Computed values

We ran RPBE on rescaled r2SCAN geometries on a freestanding 1.88-nm-thick (110)-oriented thin film of scandium trialuminide (Pm-3m, cubic) (13 atomic planes thick, aluminum outermost on each side) (remark: not checked against measurements) and found that its excess energy with respect to bulk at 0 K with metallic aluminum as the reference for surplus atoms is 0.133 eV per atom and its nominal-area surface energy γ (0 K, excess atoms at the chemical potential of bulk Al metal) is 1.14 J/m2. When the N_S defect in freestanding single-layer 2H-WS2 at +4% biaxial strain is calculated with HSE06 hybrid DFT, the favoured charge state q for E_F in the middle of the gap is 0.00 e, the stable charge state, max. is 0.00 e and the stable charge state, min. is -1 e.